Sb-121 Mossbauer data on Y₂BiSb in #166 was studied in r2SCAN+rVV10, where its Sb isomer shift relative to InSb equals 1.50 mm/s, its Sb Mössbauer quadrupole coupling constant e²qQ equals 0.18 mm/s, its V_zz at the Sb nucleus equals -0.40 ×10²¹ V/m² and its asymmetry parameter η of the Sb EFG tensor equals 0.00.
Within r2SCAN, the 121Sb Mössbauer spectrum of Ti5Si2Sb2 in Cmce is found to have a Sb isomer shift relative to InSb of 1.28 mm/s, a Sb Mössbauer quadrupole coupling constant e²qQ of -3.93 mm/s, a V_zz at the Sb nucleus of 8.96 ×10²¹ V/m² and an asymmetry parameter η of the Sb EFG tensor of 0.71.
Within r2SCAN, Sb-121 Mossbauer data on EuGa₂Sb₂O₇ in #155 is found to have a Sb isomer shift relative to InSb of -2.16 mm/s, a Sb Mössbauer quadrupole coupling constant e²qQ of 14.47 mm/s, a V_zz at the Sb nucleus of -33.0 ×10²¹ V/m² and an asymmetry parameter η of the Sb EFG tensor of 0.00.
Sb-121 Mossbauer data on MnSbS₃ in #62 was studied in r2SCAN+rVV10, where its Sb isomer shift relative to InSb equals -5.85 mm/s, its Sb Mössbauer quadrupole coupling constant e²qQ equals 9.02 mm/s, its V_zz at the Sb nucleus equals -20.6 ×10²¹ V/m² and its asymmetry parameter η of the Sb EFG tensor equals 0.22.
Within r2SCAN, the 121Sb Mössbauer spectrum of Y3Pd12Sb in P4/mmm is found to have a Sb isomer shift relative to InSb of 0.45 mm/s and a Sb Mössbauer quadrupole coupling constant e²qQ of -0.08 mm/s.
Sb-121 Mossbauer data on YbSbI₆ in #5 was studied in r2SCAN+rVV10, where its Sb isomer shift relative to InSb equals -7.46 mm/s, its Sb Mössbauer quadrupole coupling constant e²qQ equals 0.52 mm/s, its V_zz at the Sb nucleus equals -1.20 ×10²¹ V/m² and its asymmetry parameter η of the Sb EFG tensor equals 0.36.
Sb-121 Mossbauer data on SbAs₂ in #12 was studied in r2SCAN+rVV10, where its Sb isomer shift relative to InSb equals -2.71 mm/s, its Sb Mössbauer quadrupole coupling constant e²qQ equals -3.48 mm/s, its V_zz at the Sb nucleus equals 7.95 ×10²¹ V/m² and its asymmetry parameter η of the Sb EFG tensor equals 0.30.
The 121Sb Mössbauer spectrum of BiSbP in P-1 was studied in r2SCAN+rVV10, where its Sb isomer shift relative to InSb equals -2.63 mm/s, its Sb Mössbauer quadrupole coupling constant e²qQ equals -4.01 mm/s, its V_zz at the Sb nucleus equals 9.14 ×10²¹ V/m² and its asymmetry parameter η of the Sb EFG tensor equals 0.80.
Within r2SCAN+rVV10, Sb-121 Mossbauer data on Ba₂ZnSbP in #11 is found to have a Sb isomer shift relative to InSb of 0.97 mm/s, a Sb Mössbauer quadrupole coupling constant e²qQ of -4.78 mm/s, a V_zz at the Sb nucleus of 10.9 ×10²¹ V/m² and an asymmetry parameter η of the Sb EFG tensor of 0.78.
Sb-121 Mossbauer data on RhPd₃Sb₂ in #12 was studied in r2SCAN, where its Sb isomer shift relative to InSb equals 0.41 mm/s, its Sb Mössbauer quadrupole coupling constant e²qQ equals 4.71 mm/s, its V_zz at the Sb nucleus equals -10.7 ×10²¹ V/m² and its asymmetry parameter η of the Sb EFG tensor equals 0.96.
Within r2SCAN, Sb-121 Mossbauer data on Au₄Sn₂BiSb in #139 is found to have a Sb isomer shift relative to InSb of -1.93 mm/s.
Within r2SCAN, Sb-121 Mossbauer data on LiSn₃Sb(PO₄)₆ in #146 is found to have a Sb isomer shift relative to InSb of 9.83 mm/s, a Sb Mössbauer quadrupole coupling constant e²qQ of -0.17 mm/s, a V_zz at the Sb nucleus of 0.38 ×10²¹ V/m² and an asymmetry parameter η of the Sb EFG tensor of 0.00.